The (110) surface of MgGeP2 (space group I-42d) was studied in the study of adsorption in HSE06 (starting from r2SCAN+rVV10's structures), where its adsorption energy of CO by HSE06 equals -0.44 eV.
Within the study of adsorption in HSE06 (starting from r2SCAN+rVV10's structures), the (0001) Bi2TeBr surface (space group R-3m) is found to have an adsorption energy of CO by HSE06 of 0.00 eV.
Within the study of adsorption in HSE06 (starting from r2SCAN+rVV10's structures), the (001) surface of ZrS3 (space group P21/m) is found to have an adsorption energy of CO by HSE06 of 0.00 eV.
the (001) AsSe2 surface (space group C2) (slab: large) was studied in the study of adsorption in HSE06 (starting from r2SCAN+rVV10's structures), where its adsorption energy of CO by HSE06 equals 0.00 eV.
the (001) BiScSe3 surface (space group Pnma) (slab: large) was studied in the study of adsorption in HSE06 (starting from r2SCAN+rVV10's structures), where its adsorption energy of CO by HSE06 equals -0.02 eV.
the (001) Ag2HgGeSe4 surface (space group I-42m) was studied in the study of adsorption in HSE06 (starting from r2SCAN+rVV10's structures), where its adsorption energy of CO by HSE06 equals -0.10 eV.
Within the study of adsorption in HSE06 (starting from r2SCAN's structures), the (110) Sn3Se4 surface (space group Pbam) (slab: large) is found to have an adsorption energy of CO by HSE06 of 0.00 eV.
the (110) Cs3SbI surface (space group C2/m) (slab: large) was studied in the study of adsorption in HSE06 (starting from r2SCAN+rVV10's structures), where its adsorption energy of CO by HSE06 equals -0.33 eV.
Within the study of adsorption in HSE06 (starting from r2SCAN+rVV10's structures), the (0001) AlGeTe3 surface (space group P-31m) is found to have an adsorption energy of CO by HSE06 of 0.00 eV.
Within the study of adsorption in HSE06 (starting from r2SCAN's structures), the (001) Sn5Se7 surface (space group C2/m) (remark: on one of two sides that nearly tie) is found to have an adsorption energy of CO by HSE06 of -0.12 eV.
Within the study of adsorption in HSE06 (starting from r2SCAN's structures), the (31-2) Ti3Ta2C4 surface (space group C2/m) is found to have an adsorption energy of CO by HSE06 of -2.358 eV.
the (111) LiTeBr4 surface (space group Cccm) was studied in the study of adsorption in HSE06 (starting from r2SCAN+rVV10's structures), where its adsorption energy of CO by HSE06 equals -0.16 eV.